Formula & Space group & Method & Remark & Net moment [μB/atom] \\
\hline
KNa$_3$Mg$_4$(BO$_3$)$_4$ & R3, No. 146 & r²SCAN & - & 0.00 \\
ScZr$_2$In & P4/mmm, No. 123 & r²SCAN & - & 0.00 \\
BaGa$_2$Te$_4$ & Cccm, No. 66 & r²SCAN+rVV10 & - & 0.00 \\
Rb3AgO & Pm-3m & HSE06 & - & 0.00 \\
Ce$_3$Te$_4$ & I$\bar{4}$3d, No. 220 & r²SCAN & - & 0.57 \\
KAcNb2O7 & Cc & r²SCAN & - & 0.00 \\
Bi$_2$MgTe$_4$ & R$\bar{3}$m, No. 166 & optB86b-vdW & - & 0.00 \\
Tm$_6$UO$_{12}$ & R$\bar{3}$, No. 148 & r²SCAN & 4f moments left out & 0.00 \\